At the r²SCAN level, Hf₂Si₂PSe (P4/nmm) shows an enthalpy of formation of -1.0 eV per atom.

At the r²SCAN level, K₂Cu₃FeS₄ (C222) shows an atomic volume of 19 Å³/atom.

According to PBE, SrPdSi3 (I4mm) has an enthalpy of formation of -0.5 eV per atom.

According to r²SCAN, alpha-MnO(OH) has an enthalpy of formation of -1.7 eV per atom. Experimentally, MnO(OH) (monoclinic, P21/c) has a formation enthalpy of -577 kJ/mol, or -1.5 eV/atom (298 K).

According to PBE, IrF₉ (P-3m1) has an enthalpy of formation of -1.1 eV per atom.

At the r²SCAN level, Ce12Ni2Sn3 (I4/mmm) shows a max. atomic moment of 1.18 μ_B, a saturation magnetization of 0.43 T, an absolute value of the spin polarization at E_F of 36 % and a lowest energy among non-FM spin configurations, referenced to FM of 30 meV per magnetic atom.

According to r²SCAN, YPtSn (P-62m) has a mass density of 10.30 g/cm3, an energy relative to competing phases of -154 meV atom⁻¹, an E_coh of 5.54 eV per atom and a total density of states (TDOS) at E_F of 0.30 per eV per atom.

At the an optimally tuned hybrid (PBE-based) level, K₂MgH₄ (I4/mmm) shows a theoretical E_g^dir − E_g (optimally tuned hybrid) of 0.41 eV, a tuned percentage of short-range HF exchange of 44.2 % and a spread Ω of the Wannier function used in the optimal tuning of 1.71 Å².

At the r²SCAN level, CoMnFe₂O₆ (R3) (remark: the magnetic order is undecided) shows a max. atomic moment of 3.69 μ_B, a saturation magnetization of 0.00 T, an absolute value of the spin polarization at E_F of 100 % and a lowest energy among non-FM spin configurations, referenced to FM of -144.5 meV per magnetic atom.

At the r²SCAN+rVV10 level, Ag₄BaS₃ (P4/mmm) shows an enthalpy of formation of -0.7 eV per atom.

According to r²SCAN, Sr3MgSiP4 (C2) has an atomic volume of 25 Å³/atom.

At the r²SCAN+rVV10 level, BiAl₂AsO₆ (R3) shows a B_0 of 59 GPa.